Relaxed structures from a DFT study of these cases:
- an O vacancy with added H near the interface of Hf0.5Zr0.5O2/SiO2 on Si(001)
- an O vacancy near the interface of Hf0.5Zr0.5O2/SiO2 on Si(001)

They can include metastable forms and reference structures, such as a clean host or a free molecule. Learned potentials proposed many of the starting structures, and made any amorphous part.

A periodic cell (H5Hf17O129Si122Zr16, charge -1), relaxed in r2SCAN:
289
Lattice="10.8885 0 0 0 10.8885 0 1.0861 -0.355 38.0228" pbc="T T T"
O 2.904 2.726 0.171
O 8.366 8.107 0.222
Si 4.075 3.863 0.287
Si 9.506 9.268 0.258
Si 1.636 1.734 0.436
Si 2.05 7.047 0.364
Si 4.159 9.382 0.421
Si 7.244 6.969 0.512
Si 7.555 1.804 0.572
Si 9.24 3.584 0.614
Si 0.301 8.159 1.541
Si 2.888 0.054 1.62
Si 8.544 0.029 1.716
Si 5.731 2.8 1.661
Si 3.082 5.473 1.724
Si 8.369 5.39 1.81
Si 5.691 8.205 1.762
Si 0.158 2.776 1.875
Si 4.338 1.385 2.982
Si 9.853 6.803 3.005
Si 1.595 9.535 3.007
Si 1.628 4.167 3.087
Si 4.402 6.809 3.14
Si 7.103 9.583 3.06
Si 9.845 1.299 3.207
Si 6.992 4.111 3.175
Si 5.705 0.043 4.396
Si 3.004 2.749 4.389
Si 2.984 8.201 4.4
Si 8.481 8.179 4.383
Si 0.332 -0.041 4.503
Si 8.419 2.717 4.457
Si 0.288 5.506 4.455
Si 5.717 5.482 4.548
Si 1.687 1.381 5.804
Si 7.059 1.374 5.803
Si 4.332 4.091 5.819
Si 9.812 4.102 5.791
Si 7.138 6.848 5.821
Si 1.649 6.858 5.801
Si 9.819 9.508 5.813
Si 4.366 9.555 5.777
Si 8.452 0.014 7.13
Si 0.301 2.743 7.148
Si 3.041 0.033 7.178
Si 5.725 2.748 7.161
Si 2.998 5.488 7.151
Si 8.48 5.465 7.183
Si 0.298 8.176 7.186
Si 5.75 8.21 7.154
Si 4.405 1.396 8.547
Si 9.811 1.375 8.499
Si 1.652 4.131 8.51
Si 7.096 4.094 8.527
Si 4.389 6.824 8.511
Si 1.671 9.542 8.527
Si 7.126 9.562 8.523
Si 9.841 6.822 8.559
Si 5.801 0.049 9.885
Si 11.159 -0.002 9.853
Si 8.456 2.725 9.886
Si 3.05 2.809 9.858
Si 0.307 5.457 9.911
Si 5.753 5.471 9.883
Si 3.057 8.192 9.887
Si 8.476 8.2 9.899
Si 1.656 1.409 11.1
Si 9.792 4.104 11.241
Si 1.687 6.828 11.25
Si 7.109 6.835 11.247
Si 4.48 9.55 11.216
Si 7.138 1.371 11.32
Si 4.421 4.132 11.291
Si 9.821 9.552 11.299
Si 3.084 0.107 12.391
Si 11.169 2.68 12.491
Si 3.078 5.535 12.642
Si 8.452 5.49 12.622
Si 11.217 8.18 12.619
Si 8.455 -0.025 12.736
Si 5.796 2.769 12.67
Si 5.833 8.215 12.659
Si 1.798 9.628 13.74
Si 1.662 4.05 13.773
Si 4.41 1.327 13.908
Si 9.88 1.352 13.991
Si 9.853 6.821 14.007
Si 4.394 6.959 14.049
Si 7.118 4.155 14.073
Si 7.185 9.474 14.221
Si 2.765 2.489 15.087
Si 11.059 5.179 15.133
Si 0.673 0.18 15.164
Si 3.48 8.859 15.179
Si 5.28 10.455 15.215
Si 8.811 2.999 15.268
Si 5.946 5.805 15.355
O 1.689 1.377 15.621
Si 8.401 7.813 15.62
O 9.955 4.094 15.752
O 7.166 6.772 15.867
H 0.941 5.817 16.221
O 3.25 3.229 16.448
O 11.324 10.202 16.538
H 5.486 0.004 16.625
O 8.212 2.294 16.613
O 5.101 5.448 16.705
O 2.807 8.86 16.69
O 9.084 7.978 17.122
Si 1.473 9.352 17.484
O 0.713 8.002 17.913
Si 2.747 3.303 17.981
O 6.728 3.94 17.981
Si 7.907 2.844 18.112
O 1.236 3.957 18.051
Si 5.38 4.818 18.166
O 10.203 5.806 18.159
Si 10.134 7.431 18.272
O 2.65 1.841 18.618
O 9.37 3.391 18.649
O 3.976 4.135 18.671
Si 10.678 4.36 18.692
O 1.902 10.228 18.763
O 7.234 1.706 19.004
O 5.788 5.922 19.272
Si 1.953 0.744 19.583
O 9.852 7.841 19.813
O 11.324 1.231 19.915
O 6.408 10.216 19.889
Si 7.297 0.657 20.244
O 8.899 0.367 20.332
O 11.024 4.433 20.31
H 1.002 4.76 20.599
Si 6.348 5.691 20.786
O 2.807 0.608 20.919
O 7.775 4.968 20.93
Si 10.158 1.083 21.029
Hf 5.629 9.133 21.33
O 6.491 7.216 21.374
Si 10.214 7.285 21.375
O 5.215 4.799 21.545
O 6.76 1.248 21.632
O 2.762 5.83 21.59
O 3.769 8.27 21.614
O 1.015 7.835 21.783
O 9.867 2.473 21.856
Zr 9.495 4.69 21.994
O 2.976 3.246 22.154
Si 3.754 4.648 22.184
Si 2.559 7.348 22.177
O 10.598 0.188 22.308
O 9.541 8.418 22.397
O 4.731 10.504 22.623
O 7.059 9.48 22.666
Hf 3.086 1.087 22.811
O 11.287 4.902 23.125
Zr 7.591 7.481 23.28
O 2.176 10.01 23.3
Zr 11.154 9.382 23.405
Hf 6.468 0.59 23.531
O 1.406 1.936 23.512
O 4.85 1.951 23.716
O 3.741 4.894 23.816
O 2.765 7.442 23.824
Hf 10.231 1.77 23.869
O 8.213 1.638 23.962
O 9.102 4.074 24.049
O 6.823 5.303 23.972
O 5.496 7.645 23.988
Zr 4.04 9.206 24.143
Hf 1.794 3.891 24.18
O 11.18 7.789 24.735
O 10.517 -0.094 24.815
Zr 10.147 5.874 24.802
Zr 7.406 3.465 24.966
Hf 5.165 5.912 25.007
O 8.531 7.477 24.987
O 5.876 10.068 25.017
O 3.427 0.335 25.093
O 11.02 3.041 25.316
O 1.201 5.442 25.514
O 6.511 1.549 25.623
Zr 4.473 2.146 25.772
O 5.507 3.987 25.846
O 2.665 3.026 25.875
Hf 1.933 7.278 25.969
O 3.468 8.724 26.046
O 3.648 6.065 26.431
O 6.548 6.323 26.524
O 8.509 9.742 26.6
O 9.59 5.96 26.738
Zr 6.661 10.619 26.798
O 7.865 3.678 26.922
O 1.074 9.119 26.911
Hf 10.384 10.485 26.855
O 1.358 0.795 27.009
Hf 8.167 7.579 26.978
Zr 2.884 10.445 26.96
O 9.842 1.507 27.114
Hf 0.848 2.732 27.175
O 4.623 0.757 27.398
O 6.417 8.773 27.698
Zr 6.422 4.862 27.951
O 1.744 6.853 28.048
O 9.818 7.888 28.207
O 7.196 1.084 28.279
O 2.189 3.739 28.348
O 10.302 3.902 28.289
Hf 8.769 2.5 28.445
O 4.849 3.54 28.406
Zr 3.237 5.497 28.431
O 7.908 6.098 28.726
Hf 9.855 5.828 28.871
O 5.069 6.358 28.923
O 2.677 9.636 28.936
Zr 11.606 8.5 29.039
O 10.499 10.336 28.95
Zr 5.527 1.807 29.278
O 11.723 1.879 29.492
O 7.208 3.446 29.495
Hf 5.659 8.277 29.493
O 5.29 10.424 29.768
O 3.631 1.46 29.966
O 11.022 6.911 30.229
Hf 2.306 2.974 30.253
O 9.162 1.864 30.359
O 2.822 5.097 30.391
O 7.278 8.18 30.486
Hf 3.468 10.316 30.594
Zr 10.809 0.496 30.671
O 9.492 4.647 30.851
O 4.303 8.435 31.001
O 11.762 9.357 30.969
O 5.788 2.464 31.34
Zr 7.857 3.228 31.486
O 1.912 0.834 31.728
O 1.015 3.683 31.738
Si 7.653 8.42 32.033
O 3.473 3.38 32.127
Si 10.538 4.489 32.06
O 7.04 4.95 32.185
Hf 11.118 7.853 32.209
O 9.123 7.878 32.289
O 9.835 0.12 32.418
O 2.344 7.218 32.368
O 7.413 9.973 32.401
Zr 2.476 5.186 32.512
Si 4.782 2.594 32.613
O 11.172 5.81 32.727
O 7.751 1.721 32.777
O 3.187 9.838 32.82
O 6.467 7.615 32.898
Si 8.355 0.254 33.039
Si 2.713 0.472 33.107
O 4.212 1.138 33.057
O 4.702 5.956 33.057
Hf 4.02 7.957 33.051
O 9.755 3.573 33.187
Si 6.348 5.956 33.206
O 5.402 3.328 33.941
O 11.178 8.7 34.018
O 1.904 0.773 34.445
O 2.406 5.205 34.5
O 7.166 5.84 34.624
O 8.207 0.054 34.665
Si 9.973 3.434 34.834
O 3.381 7.629 34.923
O 11.496 2.884 35.203
O 8.788 2.499 35.381
O 9.617 4.905 35.399
O 9.244 7.466 35.354
Si 10.748 8.129 35.448
O 3.469 2.561 35.46
Si 5.096 2.816 35.468
Si 2.421 6.452 35.525
O 6.182 1.592 35.644
Si 1.947 1.957 35.556
Si 8.472 6.059 35.575
Si 7.791 1.246 35.669
O 11.802 6.968 35.849
O 5.444 3.832 36.706
O 10.818 9.229 36.684
O 1.881 1.273 37.032
O 2.881 5.896 36.994
O 7.872 6.003 37.091
O 8.149 0.787 37.174
H 5.9 9.597 37.237
H 10.826 3.671 37.321
O 4.172 7.884 37.966

A periodic cell (H5Hf17O129Si122Zr16, charge +3), relaxed in HSE06:
289
Lattice="10.8885 0 0 0 10.8885 0 1.0861 -0.355 38.0228" pbc="T T T"
O 2.842 2.739 0.165
O 8.309 8.113 0.194
Si 9.441 9.275 0.321
Si 4.024 3.855 0.351
Si 1.592 1.747 0.513
Si 7.174 7 0.545
Si 1.99 7.076 0.453
Si 4.079 9.404 0.457
Si 7.489 1.8 0.646
Si 9.153 3.581 0.667
Si 0.226 8.172 1.601
Si 2.822 0.065 1.673
Si 5.659 2.794 1.716
Si 8.476 0.029 1.772
Si 8.289 5.409 1.829
Si 3.025 5.481 1.767
Si 5.616 8.228 1.785
Si 0.089 2.797 1.911
Si 4.257 1.399 3.031
Si 9.764 6.816 3.037
Si 1.516 9.558 3.05
Si 1.549 4.192 3.118
Si 7.018 9.596 3.094
Si 9.776 1.318 3.24
Si 6.916 4.133 3.2
Si 4.338 6.829 3.169
Si 5.623 0.059 4.427
Si 2.918 2.772 4.415
Si 2.907 8.219 4.421
Si 8.393 8.195 4.405
Si 0.253 -0.019 4.539
Si 8.342 2.739 4.473
Si 0.204 5.528 4.478
Si 5.642 5.499 4.574
Si 1.601 1.41 5.825
Si 6.973 1.402 5.814
Si 4.243 4.117 5.832
Si 9.727 4.128 5.804
Si 1.56 6.886 5.814
Si 7.053 6.872 5.84
Si 9.725 9.532 5.825
Si 4.277 9.576 5.796
Si 8.36 0.04 7.135
Si 2.951 0.06 7.187
Si 0.212 2.773 7.158
Si 5.63 2.77 7.165
Si 2.908 5.516 7.155
Si 8.393 5.492 7.191
Si 5.659 8.232 7.163
Si 11.09 8.205 7.189
Si 9.713 1.409 8.492
Si 6.994 4.128 8.513
Si 1.565 4.161 8.508
Si 4.289 6.856 8.51
Si 1.564 9.579 8.52
Si 7.026 9.594 8.52
Si 4.311 1.422 8.552
Si 9.746 6.855 8.56
Si 11.057 0.039 9.845
Si 5.7 0.072 9.886
Si 2.954 2.836 9.857
Si 8.346 2.759 9.859
Si 5.646 5.495 9.869
Si 11.113 5.495 9.896
Si 2.95 8.235 9.868
Si 8.372 8.236 9.89
Si 1.554 1.442 11.095
Si 9.693 4.137 11.187
Si 1.594 6.878 11.229
Si 6.989 6.871 11.215
Si 4.353 9.588 11.206
Si 7.03 1.417 11.296
Si 4.323 4.156 11.285
Si 9.706 9.606 11.277
Si 2.982 0.158 12.403
Si 11.047 2.721 12.453
Si 8.362 5.528 12.546
Si 2.978 5.571 12.611
Si 5.681 8.225 12.625
Si 11.115 8.242 12.57
Si 8.335 0.037 12.71
Si 5.69 2.788 12.668
Si 1.518 4.122 13.711
Si 1.686 9.667 13.728
Si 4.284 1.387 13.945
Si 9.722 6.895 13.912
Si 9.775 1.403 13.974
Si 7.063 4.188 14
Si 4.29 6.942 14.06
Si 6.982 9.554 14.125
Si 0.586 0.261 15.132
Si 2.614 2.598 15.052
Si 10.936 5.289 15.064
Si 8.756 3.09 15.234
Si 3.305 8.802 15.168
Si 5.086 10.454 15.231
Si 5.93 5.803 15.302
Si 8.217 7.944 15.407
O 1.58 1.464 15.624
O 9.866 4.203 15.75
O 7.081 6.845 15.83
H 0.811 5.946 16.153
O 3.005 3.44 16.407
O 11.241 10.319 16.548
H 5.365 -0.038 16.645
O 8.19 2.428 16.643
O 2.494 8.627 16.635
O 5.281 5.248 16.705
O 8.93 8.313 16.882
Si 1.356 9.426 17.448
Si 2.544 3.557 17.928
O 1.09 4.302 18.109
O 9.948 6.182 18.091
Si 9.774 7.79 18.139
Si 7.969 2.882 18.151
Si 5.336 4.67 18.176
O 6.497 3.529 18.316
O 11.261 8.42 18.281
O 2.398 2.1 18.59
O 2.122 10.336 18.565
O 9.29 3.714 18.675
O 3.835 4.244 18.657
Si 10.536 4.792 18.657
O 7.922 1.579 19.136
O 5.827 5.748 19.297
Si 1.984 0.805 19.391
O 9.006 8.222 19.566
O 11.276 0.961 19.783
O 6.481 10.276 19.894
O 4.078 8.175 20.132
Si 7.462 0.589 20.273
O 10.779 5.041 20.263
O 9.029 -0.187 20.607
O 2.833 0.742 20.773
Si 6.291 5.409 20.792
O 7.714 4.684 20.948
Si 10.311 0.89 21.018
H 1.005 7.921 20.97
Si 9.021 8.983 20.972
Hf 5.63 8.949 21.093
Si 3.223 7.534 21.331
O 3.041 5.933 21.376
O 6.295 6.879 21.532
O 1.726 8.197 21.547
Zr 9.57 4.369 21.561
O 5.22 4.463 21.585
O 7.167 1.231 21.7
O 9.85 2.285 21.676
O 10.24 8.669 21.932
O 7.679 8.836 21.891
Si 3.768 4.727 22.197
O 2.882 3.385 22.332
O 10.892 0.215 22.353
O 5.165 10.435 22.508
Hf 3.18 1.116 22.633
O 4.077 8.082 22.595
O 9.202 6.082 22.674
O 10.929 4.307 23.255
Zr 7.502 7.071 23.295
Zr 0.716 9.378 23.293
O 2.55 10.174 23.375
Hf 6.552 0.92 23.574
O 1.556 1.818 23.568
O 4.819 1.91 23.688
O 3.723 5.155 23.802
Hf 10.435 1.644 23.938
O 6.907 5.258 24.015
O 8.44 2.274 24.064
Hf 1.856 3.781 24.238
Zr 4.539 9.272 24.216
Zr 10.382 6.04 24.356
O 5.795 7.587 24.407
O 0.704 7.795 24.542
O 6.539 10.09 24.68
O 10.596 -0.224 24.817
O 8.816 7.565 24.771
Hf 5.162 5.807 25.192
Zr 7.653 3.756 25.288
O 1.245 5.44 25.322
O 4.098 0.087 25.378
O 11.106 2.817 25.422
O 6.63 1.525 25.632
O 9.118 5.221 25.648
O 5.601 3.893 25.712
O 3.344 8.538 25.738
Zr 4.591 2.118 25.887
O 2.757 2.946 25.854
Hf 1.935 7.124 26.261
O 3.662 5.948 26.518
O 6.709 6.158 26.675
Hf 8.536 7.14 26.722
Zr 6.852 10.565 26.733
O 8.58 9.353 26.886
Hf 10.532 10.318 26.9
O 1.587 0.577 26.983
Zr 3.172 10.234 27.038
O 1.244 8.996 27.069
O 9.958 1.287 27.252
Hf 1 2.509 27.311
O 7.765 3.606 27.256
O 10.444 6.919 27.394
O 5.561 9.318 27.541
O 4.585 1.059 27.601
O 10.393 3.787 28.246
O 7.264 0.974 28.288
O 2.108 6.856 28.284
O 2.275 3.657 28.403
Zr 6.634 4.957 28.42
Hf 8.831 2.354 28.548
O 4.994 3.763 28.591
Zr 3.488 5.345 28.63
O 8.335 6.127 28.679
O 5.244 6.463 29.025
O 2.957 9.593 29.025
O 10.598 10.039 28.978
Hf 10.175 5.626 29.063
Zr 1.084 8.485 29.165
Zr 5.588 1.742 29.394
O 0.911 1.744 29.47
Hf 5.554 8.518 29.478
O 7.357 3.376 29.668
O 5.375 -0.269 30.004
O 3.68 1.526 30.077
O 11.092 7.004 30.188
O 7.276 8.347 30.292
O 9.277 1.754 30.409
Hf 2.296 2.935 30.378
O 2.807 5.043 30.436
Zr 10.859 0.382 30.725
Hf 3.514 10.432 30.794
O 9.651 4.595 30.891
O 1.111 9.366 31.018
O 4.379 8.551 31.071
O 5.861 2.435 31.425
Zr 7.944 3.17 31.663
O 1.889 0.865 31.788
O 1.074 3.66 31.883
Si 7.709 8.408 31.87
O 9.202 7.881 32.034
O 3.542 3.404 32.142
Si 10.607 4.479 32.192
O 7.067 4.896 32.172
Hf 11.176 7.883 32.315
O 9.895 -0.006 32.413
O 2.413 7.207 32.382
O 7.483 9.912 32.396
Si 4.814 2.573 32.667
Zr 2.57 5.183 32.651
O 11.226 5.847 32.745
O 6.566 7.546 32.707
O 7.856 1.616 32.792
O 3.142 9.847 32.891
O 4.179 1.103 32.989
Si 8.422 0.144 33.102
O 4.744 5.98 33.069
Hf 4.045 7.967 33.144
Si 2.671 0.483 33.207
O 9.736 3.598 33.249
Si 6.402 5.949 33.181
O 5.414 3.281 33.989
O 11.11 8.733 34.049
O 1.844 0.785 34.503
O 2.436 5.232 34.56
O 7.178 5.869 34.592
O 8.24 -0.005 34.707
Si 9.955 3.424 34.948
O 3.388 7.628 34.95
O 11.497 2.91 35.226
O 9.228 7.46 35.322
O 8.773 2.445 35.366
O 3.465 2.516 35.434
O 9.566 4.9 35.441
Si 5.097 2.763 35.539
Si 10.701 8.152 35.514
O 6.181 1.528 35.622
Si 1.929 1.966 35.64
Si 8.44 6.077 35.623
Si 2.412 6.481 35.615
Si 7.788 1.192 35.723
O 11.784 6.99 35.791
O 5.441 3.782 36.745
O 10.789 9.233 36.725
O 1.849 1.277 37.08
O 2.822 5.925 37.059
O 7.8 6.049 37.095
O 8.13 0.778 37.218
H 10.69 3.62 37.336
H 5.798 9.616 37.257
O 4.083 7.913 37.992

A periodic cell (H5Hf17O129Si122Zr16, charge +1), relaxed in HSE06:
289
Lattice="10.8885 0 0 0 10.8885 0 1.0861 -0.355 38.0228" pbc="T T T"
O 2.874 2.738 0.142
O 8.336 8.122 0.197
Si 4.05 3.861 0.291
Si 9.479 9.275 0.269
Si 1.619 1.738 0.422
Si 2.025 7.067 0.389
Si 4.119 9.403 0.428
Si 7.222 6.98 0.494
Si 7.528 1.81 0.583
Si 9.194 3.585 0.62
Si 2.846 0.067 1.626
Si 0.258 8.161 1.55
Si 8.5 0.027 1.718
Si 5.689 2.793 1.66
Si 3.048 5.474 1.722
Si 5.651 8.204 1.74
Si 8.325 5.399 1.801
Si 0.122 2.774 1.851
Si 4.286 1.396 2.985
Si 9.799 6.81 3
Si 1.543 9.549 3.004
Si 7.048 9.585 3.046
Si 1.575 4.173 3.07
Si 4.361 6.817 3.129
Si 9.8 1.308 3.192
Si 6.94 4.121 3.16
Si 5.645 0.043 4.383
Si 8.365 2.724 4.435
Si 2.942 2.759 4.379
Si 0.229 5.507 4.439
Si 2.929 8.207 4.383
Si 8.418 8.183 4.368
Si 0.271 -0.034 4.497
Si 5.661 5.484 4.537
Si 1.619 1.394 5.788
Si 6.994 1.384 5.779
Si 4.264 4.103 5.804
Si 9.746 4.112 5.771
Si 1.581 6.867 5.779
Si 7.072 6.858 5.804
Si 9.745 9.517 5.794
Si 4.298 9.564 5.761
Si 8.374 0.02 7.109
Si 5.649 2.749 7.137
Si 0.226 2.752 7.128
Si 2.922 5.497 7.132
Si 5.674 8.214 7.133
Si 2.965 0.041 7.157
Si 8.407 5.472 7.16
Si 0.218 8.183 7.161
Si 4.322 1.403 8.526
Si 9.726 1.387 8.47
Si 1.575 4.139 8.486
Si 7.01 4.107 8.492
Si 4.301 6.84 8.488
Si 9.758 6.832 8.535
Si 1.579 9.559 8.496
Si 7.036 9.574 8.498
Si 11.071 0.016 9.826
Si 8.359 2.733 9.845
Si 2.962 2.812 9.838
Si 5.652 5.47 9.849
Si 5.702 0.049 9.868
Si 11.116 5.467 9.88
Si 2.958 8.214 9.854
Si 8.379 8.208 9.867
Si 1.567 1.418 11.086
Si 9.705 4.104 11.187
Si 1.601 6.848 11.214
Si 6.993 6.844 11.198
Si 4.353 9.571 11.203
Si 7.029 1.395 11.281
Si 4.323 4.137 11.272
Si 9.716 9.574 11.252
Si 2.978 0.136 12.417
Si 11.073 2.695 12.46
Si 8.348 5.486 12.534
Si 2.98 5.548 12.612
Si 5.679 8.196 12.612
Si 11.116 8.205 12.555
Si 8.338 0.003 12.677
Si 5.681 2.764 12.66
Si 1.539 4.098 13.743
Si 1.676 9.63 13.731
Si 9.775 1.36 13.944
Si 9.718 6.847 13.883
Si 4.276 1.379 13.963
Si 7.035 4.164 14.005
Si 4.283 6.932 14.065
Si 6.99 9.519 14.098
Si 0.563 0.211 15.139
Si 2.608 2.576 15.124
Si 10.917 5.247 15.068
Si 8.729 3.028 15.199
Si 3.307 8.805 15.186
Si 5.106 10.436 15.212
Si 5.894 5.779 15.335
Si 8.22 7.899 15.375
O 1.557 1.422 15.576
O 9.839 4.143 15.688
O 7.068 6.819 15.805
H 0.77 5.895 16.174
O 2.924 3.315 16.544
H 5.402 -0.068 16.623
O 8.155 2.317 16.564
O 11.253 10.313 16.569
O 5.21 5.29 16.742
O 2.541 8.688 16.668
O 8.975 8.271 16.795
Si 1.364 9.435 17.505
Si 7.869 2.786 18.071
O 6.368 3.395 18.134
Si 2.447 3.483 18.074
O 9.906 6.139 18.063
Si 9.777 7.75 18.1
O 0.977 4.212 18.181
Si 5.279 4.595 18.182
O 11.269 8.359 18.209
O 9.124 3.701 18.557
O 2.101 10.333 18.643
O 3.768 4.246 18.695
Si 10.4 4.735 18.714
O 2.333 2.068 18.831
O 7.735 1.485 19.03
O 5.951 5.563 19.313
O 8.932 8.264 19.427
Si 1.963 0.723 19.625
O 6.403 10.167 19.933
O 11.273 0.788 20.043
Si 7.342 0.554 20.252
O 10.583 5.001 20.293
O 8.904 -0.146 20.592
Si 9.027 9.013 20.843
Si 6.274 5.351 20.871
O 2.838 0.595 20.972
Si 10.171 0.925 21.174
Hf 5.789 8.867 21.313
O 9.689 2.431 21.397
O 7.79 5.061 21.405
O 5.283 4.217 21.508
O 6.099 6.821 21.522
O 7.01 1.238 21.645
O 10.375 8.886 21.601
O 3.23 5.753 21.766
O 7.779 8.666 21.848
Zr 9.71 4.374 21.879
O 3.974 8.303 21.946
O 2.869 3.132 22.303
Si 3.891 4.374 22.306
O 1.442 7.602 22.328
Si 2.936 7.171 22.472
O 10.54 0.332 22.617
H 9.576 6.52 22.616
O 5.301 10.322 22.62
Hf 3.094 1.022 22.891
O 11.255 4.643 23.155
Zr 7.605 6.598 23.193
Zr 11.484 9.202 23.239
O 2.453 9.966 23.344
Hf 6.566 0.849 23.584
O 4.896 1.944 23.644
O 1.443 1.768 23.744
O 3.851 4.604 23.95
O 6.481 5.072 23.883
O 8.464 1.939 24.022
O 8.852 4.757 23.958
O 5.865 7.643 24.042
O 3.331 7.209 24.122
Zr 4.393 9.186 24.184
Hf 1.831 3.781 24.258
Hf 10.403 1.418 24.453
Zr 10.399 6.004 24.686
O 8.632 7.358 24.761
O 11.415 7.817 24.776
O 6.206 10.165 24.909
O 10.726 10.426 24.941
Hf 5.064 5.971 25.047
O 3.674 0.324 25.086
Zr 7.504 3.615 25.061
O 11.052 3.103 25.434
O 1.385 5.48 25.411
O 6.604 1.675 25.549
Zr 4.569 2.199 25.784
O 2.721 2.947 25.958
O 5.603 4.017 25.979
Hf 2.13 7.278 26.078
O 3.697 8.759 26.079
O 6.677 6.267 26.408
O 8.55 9.69 26.509
O 3.756 6.033 26.573
O 9.799 6.011 26.608
Hf 8.292 7.544 26.782
Zr 6.772 10.597 26.808
O 1.419 0.72 26.936
O 9.864 1.343 26.913
O 8.017 3.73 26.943
O 1.322 9.07 26.983
Hf 10.464 10.219 26.955
Zr 3 10.453 26.969
Hf 1.006 2.668 27.298
O 4.733 0.844 27.368
O 6.486 8.778 27.62
Zr 6.534 4.896 27.96
O 10.016 8.037 27.973
O 1.872 6.802 28.118
O 7.286 1.088 28.213
O 10.403 3.865 28.233
Hf 8.894 2.419 28.385
O 2.315 3.743 28.395
O 4.96 3.632 28.509
Zr 3.399 5.463 28.571
O 8.089 6.169 28.571
Hf 10.012 5.834 28.738
O 5.25 6.37 28.929
O 2.807 9.686 28.956
O 10.645 10.336 28.992
Zr 0.876 8.49 29.084
Zr 5.644 1.848 29.284
O 0.963 1.862 29.416
O 7.364 3.418 29.434
Hf 5.803 8.315 29.476
O 5.443 10.462 29.717
O 3.769 1.487 29.948
O 11.026 6.941 30.145
O 9.3 1.831 30.278
Hf 2.403 2.954 30.304
O 2.915 5.08 30.445
O 7.422 8.207 30.447
Hf 3.645 10.35 30.601
Zr 10.927 0.492 30.696
O 9.604 4.627 30.791
O 4.442 8.464 30.967
O 0.95 9.339 30.984
O 5.883 2.508 31.309
Zr 7.975 3.25 31.455
O 2.015 0.854 31.677
O 1.096 3.657 31.742
Si 10.623 4.485 32.026
Si 7.753 8.408 32.014
O 3.553 3.374 32.136
O 7.111 4.934 32.14
Hf 11.194 7.857 32.248
O 2.44 7.204 32.34
O 9.211 7.851 32.278
O 9.918 0.116 32.38
O 7.511 9.956 32.384
Si 4.881 2.6 32.597
Zr 2.56 5.177 32.572
O 7.855 1.711 32.667
O 11.277 5.806 32.664
O 6.547 7.593 32.83
O 3.267 9.842 32.769
Si 8.436 0.253 33.011
O 4.315 1.116 32.96
O 4.78 5.954 33.038
Hf 4.102 7.95 33.049
Si 2.806 0.478 33.077
O 9.808 3.599 33.145
Si 6.429 5.942 33.174
O 5.472 3.319 33.93
O 11.216 8.72 34.016
O 1.973 0.785 34.385
O 2.468 5.237 34.513
O 8.264 0.086 34.625
O 7.241 5.839 34.577
Si 10.023 3.441 34.81
O 3.454 7.637 34.895
O 11.546 2.88 35.146
O 8.824 2.511 35.314
O 9.297 7.465 35.322
O 3.516 2.546 35.398
O 9.674 4.913 35.36
Si 1.992 1.953 35.527
Si 5.14 2.808 35.466
Si 2.48 6.49 35.543
Si 10.781 8.153 35.459
O 6.23 1.588 35.603
Si 8.526 6.062 35.562
Si 7.839 1.261 35.651
O 11.862 7.009 35.813
O 5.459 3.813 36.704
O 10.827 9.236 36.691
O 1.906 1.267 36.986
O 2.904 5.924 36.998
O 8.189 0.818 37.148
O 7.9 6.007 37.053
H 5.848 9.621 37.237
H 10.745 3.638 37.301
O 4.116 7.922 37.976
